{"compound": "InGaZnO₄ (amorphous, low density, 4.75 g/cm³)", "system": "O atom (bonded to 1 Ga and 2 Zn; 3.92 Å from the defect) at interstitial H (charge -1; as H on metal; nearest metals Zn at 1.7 Å, In at 1.8 Å, Zn at 2.9 Å, In at 3.2 Å and Ga at 3.3 Å)", "method": "DFT (r2SCAN)", "remark": "not checked against measurements; a learned potential made the glass; usually not the lowest form at this charge; without the cell's charged background, about 0.2 eV higher per unit of positive charge; with the core hole its sign may differ", "O 1s XPS binding energy shift (initial-state approximation) referenced to the mean of all O sites in the defect-free film [eV]": -0.19, "initial-state ΔBE(O 1s) vs. the same atom without the defect [eV]": 0.04}
{"compound": "a-InGaZnO (In:Ga:Zn = 4:2:3)", "system": "O atom (bonded to 1 In, 1 Ga and 1 Zn; 3.91 Å from the defect) at an O vacancy holding one H (charge +1; as H on metal; the missing O was bonded to 2 In and 2 Ga; nearest metals Ga at 1.8 Å, Ga at 2.1 Å, In at 2.5 Å, In at 2.5 Å and Zn at 3.2 Å)", "method": "DFT (r2SCAN)", "remark": "not checked against measurements; a learned potential made the glass; without the cell's charged background, about 0.2 eV higher per unit of positive charge; with the core hole its sign may differ", "O 1s XPS binding energy shift (initial-state approximation) referenced to the mean of all O sites in the defect-free film [eV]": -0.12, "initial-state ΔBE(O 1s) vs. the same atom without the defect [eV]": 0.01}
{"compound": "a-InGaZnO (In:Ga:Zn = 2:1:1)", "system": "O atom (bonded to 2 In and 1 Ga; 2.51 Å from the defect) at an O vacancy (charge +2; the missing O was bonded to 1 In and 2 Ga; nearest metals In at 2.1 Å, Ga at 2.6 Å, Ga at 2.7 Å, Zn at 3.2 Å and In at 3.3 Å)", "method": "DFT (r2SCAN)", "remark": "not checked against measurements; a learned potential made the glass; without the cell's charged background, about 0.2 eV higher per unit of positive charge; with the core hole its sign may differ", "O 1s XPS binding energy shift (initial-state approximation) referenced to the mean of all O sites in the defect-free film [eV]": -0.15, "initial-state ΔBE(O 1s) vs. the same atom without the defect [eV]": -0.06}
{"compound": "amorphous In2O3", "system": "O atom (bonded to 4 In; 3.28 Å from the defect) at an O vacancy (charge 0; the missing O was bonded to 4 In; nearest metals In at 1.6 Å, In at 1.8 Å, In at 2.2 Å, In at 2.5 Å and In at 3.6 Å)", "method": "DFT (r2SCAN)", "remark": "not checked against measurements; a learned potential made the glass; with the core hole its sign may differ", "O 1s XPS binding energy shift (initial-state approximation) referenced to the mean of all O sites in the defect-free film [eV]": 0.14, "initial-state ΔBE(O 1s) vs. the same atom without the defect [eV]": 0.13}
{"compound": "amorphous indium-zinc oxide (1:5 In:Zn)", "system": "O atom (bonded to 1 In and 3 Zn; 2.01 Å from the defect) at an O vacancy holding two H (charge +2; as one H on metal and a hydroxyl; the missing O was bonded to 1 In and 3 Zn; nearest metals Zn at 1.9 Å, Zn at 2.2 Å, In at 2.3 Å, Zn at 2.8 Å and Zn at 3.1 Å)", "method": "DFT (r2SCAN)", "remark": "not checked against measurements; a learned potential made the glass; without the cell's charged background, about 0.2 eV higher per unit of positive charge; with the core hole its sign may differ", "O 1s XPS binding energy shift (initial-state approximation) referenced to the mean of all O sites in the defect-free film [eV]": 0.02, "initial-state ΔBE(O 1s) vs. the same atom without the defect [eV]": -0.17}
{"compound": "amorphous In-Ga-Zn oxide (In:Ga:Zn = 1:1:4)", "system": "O atom (bonded to 3 In and 1 Zn; 3.59 Å from the defect) at interstitial H (charge +1; as a hydroxyl; nearest metals Zn at 2.4 Å, Zn at 2.4 Å, Zn at 2.5 Å, Zn at 2.7 Å and Zn at 2.8 Å)", "method": "DFT (r2SCAN)", "remark": "not checked against measurements; a learned potential made the glass; without the cell's charged background, about 0.2 eV higher per unit of positive charge; with the core hole its sign may differ", "O 1s XPS binding energy shift (initial-state approximation) referenced to the mean of all O sites in the defect-free film [eV]": 0.41, "initial-state ΔBE(O 1s) vs. the same atom without the defect [eV]": 0.21}
{"compound": "amorphous indium-zinc oxide (1:3 In:Zn)", "system": "O atom (bonded to 3 Zn; 2.95 Å from the defect) at interstitial H (charge -1; as a hydroxyl; nearest metals Zn at 2.3 Å, Zn at 2.3 Å, Zn at 2.4 Å, Zn at 2.5 Å and Zn at 2.7 Å)", "method": "DFT (r2SCAN)", "remark": "not checked against measurements; a learned potential made the glass; it may ionize in a larger cell; metals trap two of the electrons, and in HSE06 such forms are almost never as stable as charge +1; includes a lasting rearrangement of the glass; without the cell's charged background, about 0.2 eV higher per unit of positive charge; with the core hole its sign may differ", "O 1s XPS binding energy shift (initial-state approximation) referenced to the mean of all O sites in the defect-free film [eV]": -0.61, "initial-state ΔBE(O 1s) vs. the same atom without the defect [eV]": 0.15}
{"compound": "amorphous indium-zinc oxide (5:1 In:Zn)", "system": "O atom (bonded to 3 In and 1 Zn; 3.29 Å from the defect) at an O vacancy (charge +2; the missing O was bonded to 2 In and 1 Zn; nearest metals In at 1.9 Å, Zn at 2.0 Å, In at 2.2 Å, In at 3.0 Å and In at 3.2 Å)", "method": "DFT (r2SCAN)", "remark": "not checked against measurements; a learned potential made the glass; the structure isn't a minimum in HSE06; without the cell's charged background, about 0.2 eV higher per unit of positive charge; with the core hole its sign may differ", "O 1s XPS binding energy shift (initial-state approximation) referenced to the mean of all O sites in the defect-free film [eV]": 0.09, "initial-state ΔBE(O 1s) vs. the same atom without the defect [eV]": -0.18}
{"compound": "a-InGaZnO (In:Ga:Zn = 4:1:1)", "system": "O atom (bonded to 2 In and 2 Zn; 2.99 Å from the defect) at interstitial H (charge -1; as H on metal; nearest metals In at 1.8 Å, In at 2.1 Å, Zn at 2.2 Å, Zn at 2.8 Å and Ga at 3.0 Å)", "method": "DFT (r2SCAN)", "remark": "not checked against measurements; a learned potential made the glass; the structure isn't a minimum in HSE06; usually not the lowest form at this charge; without the cell's charged background, about 0.2 eV higher per unit of positive charge; with the core hole its sign may differ", "O 1s XPS binding energy shift (initial-state approximation) referenced to the mean of all O sites in the defect-free film [eV]": -0.01, "initial-state ΔBE(O 1s) vs. the same atom without the defect [eV]": -0.13}
{"compound": "amorphous indium-zinc oxide (1:1 In:Zn)", "system": "O atom (bonded to 4 In; 3.24 Å from the defect) at interstitial H (charge +1; as a hydroxyl; nearest metals Zn at 2.5 Å, Zn at 2.5 Å, In at 2.8 Å, In at 2.9 Å and In at 3.1 Å)", "method": "DFT (r2SCAN)", "remark": "not checked against measurements; a learned potential made the glass; without the cell's charged background, about 0.2 eV higher per unit of positive charge; with the core hole its sign may differ", "O 1s XPS binding energy shift (initial-state approximation) referenced to the mean of all O sites in the defect-free film [eV]": 0.98, "initial-state ΔBE(O 1s) vs. the same atom without the defect [eV]": 0.34}
{"compound": "a-InGaZnO (In:Ga:Zn = 1:4:1)", "system": "O atom (bonded to 4 Ga; 3.91 Å from the defect) at interstitial H (charge -1; as H on metal; nearest metals In at 1.9 Å, In at 2.0 Å, Zn at 2.8 Å, In at 2.9 Å and Ga at 3.2 Å)", "method": "DFT (r2SCAN)", "remark": "not checked against measurements; a learned potential made the glass; usually not the lowest form at this charge; without the cell's charged background, about 0.2 eV higher per unit of positive charge; with the core hole its sign may differ", "O 1s XPS binding energy shift (initial-state approximation) referenced to the mean of all O sites in the defect-free film [eV]": 0.11, "initial-state ΔBE(O 1s) vs. the same atom without the defect [eV]": 0.00}
{"compound": "amorphous In-Ga-Zn oxide (In:Ga:Zn = 1:2:1)", "system": "O atom (bonded to 2 In, 1 Ga and 1 Zn; 2.55 Å from the defect) at an O vacancy holding one H (charge +1; as H on metal; the missing O was bonded to 3 In and 1 Ga; nearest metals In at 1.9 Å, In at 2.5 Å, In at 2.6 Å, Ga at 2.7 Å and Zn at 3.0 Å)", "method": "DFT (r2SCAN)", "remark": "not checked against measurements; a learned potential made the glass; includes a lasting rearrangement of the glass; without the cell's charged background, about 0.2 eV higher per unit of positive charge; with the core hole its sign may differ", "O 1s XPS binding energy shift (initial-state approximation) referenced to the mean of all O sites in the defect-free film [eV]": 0.64, "initial-state ΔBE(O 1s) vs. the same atom without the defect [eV]": 0.06}